The recoil ejection of SiCl from the surface of hydrogen-terminated silicon (111) surface (one H per topmost atom) after replacing 2.6 hydrogen atoms per square nanometer with chlorine (kick along the outward normal to the group SiCl as a whole, which has 3 Si-Si bonds to the surface and whose Si lies 2.08 Å below the highest atom, 1.15 nm² cell at 0 K, one trajectory after a recoil of 9.603 eV) was studied in r²SCAN molecular dynamics, where its local moment μ(SiCl) (within atomic spheres, t = 9.69 fs) equals 0.00 μ_B, its local moment μ(SiCl) (within atomic spheres, t = 20.19 fs) equals 0.00 μ_B, its local moment μ(SiCl) (within atomic spheres, t = 33.98 fs) equals 0.00 μ_B, its local moment μ(SiCl) (within atomic spheres, t = 49.37 fs) equals 0.16 μ_B, its local moment μ(SiCl) (within atomic spheres, t = 69.17 fs) equals 0.12 μ_B and its local moment μ(SiCl) (within atomic spheres, t = 93.37 fs) equals 0.23 μ_B.